Calculated properties

At the GGA-PBEsol level, trigonal Ag2 Al1 Y3 in P-3m1, trigonal shows a density of states within about 0.2 eV of the Fermi level of 0.768 states/eV per atom, a shear modulus (Hill average) of 27.75 GPa, a Young's modulus (Hill average) of 73.87 GPa, an elastic constant C11 of 112.0 GPa, an elastic constant C12 of 61.12 GPa and an elastic constant C13 of 45.20 GPa.
At the GGA-PBEsol level, the (100) surface of LaRh2P2 in P4/nmm (8.3 Å film) shows a density of states within about 0.2 eV of the Fermi level of 0.449 states/eV per atom.
According to r²SCAN, the tetragonal Ba1 Ir1 P2 Rh1(100) surface in I-4m2, tetragonal (film thickness 7.8 Å) has a density of states within about 0.2 eV of the Fermi level of 0.291 states/eV per atom.
At the optPBE-vdW level, the (101) surface of Y8Ti in I4/mmm (8.8 Å film) shows a density of states within about 0.2 eV of the Fermi level of 1.823 states/eV per atom.
According to r²SCAN, tetragonal N4 Nb1 Ti1 Zr2 in P4mm, tetragonal has a density of states within about 0.2 eV of the Fermi level of 0.355 states/eV per atom.
According to LDA, the tetragonal Co1 Sn4(001) surface in I4_1/acd, tetragonal (film thickness 11.5 Å) (remark: doubtful) has a density of states within about 0.2 eV of the Fermi level of 0.638 states/eV per atom.
At the LDA level, cubic Mo3 Ti1 in Fm-3m, cubic shows a density of states within about 0.2 eV of the Fermi level of 0.798 states/eV per atom and a mean Fermi velocity of 5.645 10⁵ m/s.
According to SG4, the tetragonal Ir1 Pt1 Zr4(101) surface in P4/mcc, tetragonal (film thickness 6.3 Å) has a density of states within about 0.2 eV of the Fermi level of 1.170 states/eV per atom.
According to r²SCAN, the monoclinic Se1 Ti2(100) surface in C2/m, monoclinic (film thickness 13.7 Å) has a density of states within about 0.2 eV of the Fermi level of 0.927 states/eV per atom.
At the GGA-PBEsol level, the rhombohedral Co5 Te6(10-11) surface in R-3, rhombohedral (film thickness 16.2 Å) shows a density of states within about 0.2 eV of the Fermi level of 0.798 states/eV per atom.
At the HSE level, a (101) film of Cr8 Mo1 (~8 Å thick ({310} of the parent cubic lattice), outermost Cr replaced by V) shows a density of states within about 0.2 eV of the Fermi level of 0.530 states/eV per atom.
At the GGA-PBEsol level, the monoclinic Pd8 Sb1 Te2(100) surface in C2/m, monoclinic (film thickness 7.1 Å) shows a density of states within about 0.2 eV of the Fermi level of 0.386 states/eV per atom.